{"formula": "bare amorphous InGaZnO4 substrate", "case": "surface Zn atom (bonded to 3 O; 1.9 Å below the surface's top heavy atom; one of 2 alike)", "xc": "r²SCAN ΔSCF on r²SCAN+rVV10 geometries", "remark": "its lab check passed, but had no case like this; one small patch, and a learned potential made the glass; its calibration, in a metal, may not carry over", "Zn 2p3/2 CEBE (vs. vacuum, calibrated to one measured line) [eV]": 1028.13}